DFT results

When SiO2 (P3221) is measured, a = 4.91, c = 5.394 Å (quartz) and the density is 2.65 g/cm³ (α-quartz (low quartz)). According to HSE06, quartz (SiO2) (space group #154) has an a-axis length of 4.990 Å, a c of 5.475 Å, a crystallographic density Dx of 2.535 g/cm3, an average nearest-neighbor distance ⟨dNN⟩ of 1.610 Å, a shortest O nearest-neighbour distance of 1.610 Å and a maximum distance from O to its first-shell neighbors of 1.613 Å.